DFT results

Formula & Space group & System & Theory & Remark & Result \\
\hline
Cl loss from BCl3(NH3)⁺ to give BCl2(NH3)⁺ in the gas phase & - & - & ωB97M-V//ωB97X-D3(BJ) & not checked against measurements & reaction energy for dissociation at 0 K 0.51 eV \\
aqueous-phase reaction H2O + Si(NH2)3(N(CH3)2) → CH3(NHCH3) + Si(OH)(NH2)3 & - & undissociated molecules at 1 mol/L in pure water, no explicit solvent & ωB97M-V/C-PCM//B3LYP-D4 & checked against only a few measurements & ΔG_rxn at 25 °C -61.1 kJ/mol \\
3C-SiC & F-43m & Be on C's site, neutral, 2 unpaired electrons, 1e20 defects/cm³ & r2SCAN + T-matrix and Boltzmann transport & this method missed its lab check; leaves out scattering by the defect's spin or reorientation; may not be converged in the phonon mesh & phonon thermal conductivity at 200 K 231 W/(m·K); phonon thermal conductivity at 400 K 143 W/(m·K); phonon thermal conductivity at 600 K 107 W/(m·K) \\
SiF4 adsorbate on β-phase Si3N4(0001) with 6.0 F and 6.0 NH per nm² & - & coverage 0.67 per nm², intact & HSE06-D3//r2SCAN+rVV10 & not checked against measurements & E_ads (negative for stable adsorption) -0.32 eV \\
wurtzite Al0.75Sc0.25N with Hf on 6.25% of the cation sites and compensating vacancies on 2.08% of the cation sites & - & stress-free, one quasi-random Al32Sc12Hf3N48 cell & r2SCAN+rVV10 & - & mean q_B(Al) 2.50 e; mean q_B(Sc) 1.89 e; mean q_B(Hf) 2.36 e; mean q_B(N) -2.28 e \\
A15 trimolybdenum silicide & Pm-3n & averaged over orientations, single crystal with fully diffuse surfaces & RPBE + a Boltzmann size-effect model & not checked against measurements; its bulk resistivity comes from a calculation that missed its lab check & resistivity at 295 K for a film thickness of 5 nm 23.6 μΩ·cm; resistivity at 295 K for a film thickness of 10 nm 18.9 μΩ·cm; resistivity at 295 K for a film thickness of 20 nm 16.5 μΩ·cm; resistivity at 295 K for a film thickness of 50 nm 15.1 μΩ·cm \\
bare Ir(111) & - & In atom (in Cl2In; bonded to 2 Cl, and to 3 Ir of the surface) of reacted InCl3 (split into Cl2In (on Ir) and Cl (on Ir)), coverage 0.98 per nm² & PBEsol ΔSCF on r2SCAN+rVV10 geometries & its lab check passed, but had no case like this; its calibration, in a metal, may not carry over; other products may be lower & BE(In 3d5/2) relative to the Fermi edge with single-line experimental calibration 443.93 eV \\
an isolated pair of neutral Ca and Hf atoms & - & lowest electronic state found, relative to the separate atoms & scalar-relativistic CCSD(T) & not checked against measurements & interaction energy ΔE_int at 0.45 Å 2629.2 eV; interaction energy ΔE_int at 0.5 Å 1875.3 eV; interaction energy ΔE_int at 0.6 Å 1026.9 eV; interaction energy ΔE_int at 0.7 Å 601.9 eV; interaction energy ΔE_int at 0.8 Å 361.9 eV; interaction energy ΔE_int at 0.9 Å 223.5 eV \\
7L MoSe2 (AbA BcB CaC AbA BcB CaC AbA) & - & sites lettered from the bottom, anions in capitals & r2SCAN+rVV10 & not checked against measurements & V_5 − V_4 (mean electrostatic potential at each layer's atoms, layers numbered from the bottom) -50.4 mV; 2D electron density gained by layer 5 from layer 4 beneath it 1.53 ×10¹² cm⁻²; V_6 − V_5 (mean electrostatic potential at each layer's atoms, layers numbered from the bottom) -50.3 mV; 2D electron density gained by layer 6 from layer 5 beneath it 1.52 ×10¹² cm⁻²; V_7 − V_6 (mean electrostatic potential at each layer's atoms, layers numbered from the bottom) -55.7 mV; 2D electron density gained by layer 7 from layer 6 beneath it 1.57 ×10¹² cm⁻² \\
P42/nmc-phase HfO2 with 1.56% O-site vacancies left uncompensated & - & stress-free, Hf32O63 cell & PBEsol & not checked against measurements & calculated energy band gap (counting any defect levels) 1.60 eV \\
Ga-Zn-O in the amorphous phase (Ga:Zn at. ratio 1:2) & - & O atom (bonded to 1 Ga and 3 Zn; 3.22 Å from the defect) at an O vacancy holding one H (charge -1; as H on metal; the missing O was bonded to 2 Ga and 1 Zn; nearest metals Zn at 1.6 Å, Ga at 1.8 Å, Zn at 3.0 Å, Ga at 3.2 Å and Zn at 3.3 Å) & LAK on r2SCAN geometries & such values missed their lab check; a learned potential made the glass; metals trap two of the electrons, and in HSE06 such forms are almost never as stable as charge +1 & oxygen-17 quadrupolar coupling C_Q 2.73 MHz \\
O-site N with added F close to the a-Al2O3/a-InGaZnO4 interface & - & 6.5 Å into the amorphous InGaZnO4 from interface 1 & HSE06 & one site in one model; includes a wider rearrangement of the stack; its depth differs with its charge; not checked against measurements & F binding energy at fixed charge state q = +3 (free-atom reference, positive = bound) 3.28 eV; F binding energy at fixed charge state q = +1 (free-atom reference, positive = bound) 3.04 eV \\
gas-phase dissociative electron attachment e⁻ + Mo(iPrCp)H → MoH⁻ + iPrCp & - & - & PBE0-D3(BJ)//ωB97X-D3(BJ) & not checked against measurements; a ground state's spin is unsure & reaction threshold energy from thermochemistry at 0 K 2.58 eV \\
Si(100)-(2×1), with one H on each dimer atom & - & etch step (*Ge)2(*SiH)SiH + HCl(g) → (*Ge)2SiHCl + *SiH2 (HCl breaking the Si-Si dimer bond; Ge in place of two of the site's Si neighbours), 1.18 nm² cell & transition-state theory on ωB97M-V//r2SCAN+rVV10 with a CCSD(T) cluster correction & r2SCAN+rVV10 missed its lab check on barriers & log10 of the rate per empty site in s⁻¹ for gas-phase reactant at 1 Torr crossing the barrier at 25 °C -20.8; log10 of the rate per empty site in s⁻¹ for gas-phase reactant at 1 Torr crossing the barrier at 250 °C -10.5; log10 of the rate per empty site in s⁻¹ for gas-phase reactant at 1 Torr crossing the barrier at 600 °C -4.9; log10 of the unimolecular rate constant in s⁻¹ at 25 °C, adsorbed state to transition state -14.3 \\
one Bi atom on a free-standing trigonal-prismatic (1H) MoS2 monolayer missing one S atom from its upper face & - & where it lands from above & r2SCAN+rVV10 & - & net atomic charge of Bi from Bader analysis 0.35 e; local magnetic moment on the Bi atom from Hirshfeld partitioning 0.22 Bohr magnetons; spin moment of the whole cell (N↑ − N↓) 1 Bohr magnetons; minimum Bi–Mo distance 2.87 Å \\
m-hafnia & - & Co_i, charge +1, spin 1, about Ci symmetry, nucleus: O with 1 Co at 2.00 Å and 3 Hf at 2.09 to 2.17 Å, 2.0 Å from the atom with the most spin, mean of 2 alike & DD-PBE0 on HSE06 geometries & - & isotropic ¹⁷O HFCC -13.1 MHz; axial component of the ¹⁷O hyperfine tensor, (A∥ − A_iso)/2 -3.13 MHz; e²qQ/h for ¹⁷O -1.74 MHz; spin-up minus spin-down electron count in the atom's Voronoi cell 0.031 electrons \\
single Mo adatom on fcc Co(100) & - & - & transition-state theory on r2SCAN+rVV10 with RPBE's prefactor & this method missed its lab check on barriers & jump rate per path along the easiest diffusion direction at 25 °C 3.4e+06 s⁻¹; jump rate per path along the easiest diffusion direction at 100 °C 5e+07 s⁻¹; jump rate per path along the easiest diffusion direction at 250 °C 1.1e+09 s⁻¹; jump rate per path along the easiest diffusion direction at 400 °C 5.7e+09 s⁻¹ \\
MoOCl4 adsorbed on Mo(321) precovered with 10.8 O per nm² & - & 1.11 nm² cell & rev-vdW-DF2 & the layer rearranges into a higher form than its reference, and a lower one may exist; it may split as it lands & net atoms-in-molecules (AIM) charge of the adsorbate -1.72 e; adsorption-induced work function change 0.78 eV; wavenumber of the stiffest harmonic adsorbate mode 522 1/cm \\
adsorbed CH2C on Ru(10-11) & - & - & rev-vdW-DF2 & - & net atoms-in-molecules (AIM) charge of the adsorbate -0.61 e; work function change upon adsorption at one adsorbate per 0.93 nm² -0.26 eV; wavenumber of the stiffest harmonic adsorbate mode 3034 1/cm \\
unsupported (010) nanosheet comprising 6 cationic layers of orthorhombic Pca21-Hf0.5Zr0.5O2 & - & polar axis c, Hf and Zr in alternate planes, with 1 × (O replaced by 2 Cl) on each face per 27 Å² cell & one-shot HSE06 on r2SCAN+rVV10 orbitals and geometries & this method missed its lab check; the k-mesh can miss a band edge & ionization energy from the bulk VBM averaged over both surfaces 9.64 eV \\
hydrogenated amorphous silicon carbide (SiC:H) with 42% H (modelled as Si40C44H60) & - & reaction Si-C + HF → Si-F + H-C of one molecule with one Si-C bond, at one 1.92 Å bond picked as typical, with the attacked Si bonded to 4 C, and the leaving C to 2 H and 2 Si at angles of 103°, 109° and 120° to the bond, with the molecule beside it, before it reacts & r2SCAN+rVV10 & the glass is a bond-switching model & net atomic charge on the attacked Si (Bader) 2.65 e; atoms-in-molecules (AIM) net charge of the leaving carbon -1.40 e; net Bader charge on the reacting molecule's F -0.80 e; q_Bader(transferred H) 0.66 e \\
gas-phase dissociative ionization e⁻ + Ru(allyl)I(CO) → Ru(allyl)(CO) + I⁺ + 2 e⁻ & - & - & r2SCAN-D4//ωB97X-D3(BJ) & not checked against measurements; includes a large, rough spin-orbit shift & reaction threshold energy from thermochemistry at 0 K 13.44 eV \\
zinc-blende GeSi & F-43m & W on Si's site, ordered model, neutral, 2 unpaired electrons & r²SCAN & - & distance between W and its 4 nearest Ge neighbours 2.48 Å; W–Ge stretching force constant for the 4 nearest Ge neighbors 10.0 eV/Å² \\
reaction HCl* + O* → OH* + Cl* on Al-terminated θ-CuAl2(001) precovered with 13.7 O per nm² & - & 1.46 nm² cell & rev-vdW-DF2 & this method missed its lab check on clean surfaces' barriers; the surface itself rearranges; the layer rearranges into a lower form than its reference; the layer has a lower arrangement that the search missed; the layer rearranges into a higher form than its reference, and a lower one may exist; may include a further rebuilding of the surface; the path may rise further; only an estimate, as no saddle converged & activation energy of the reverse reaction from the separately adsorbed products 2.58 eV \\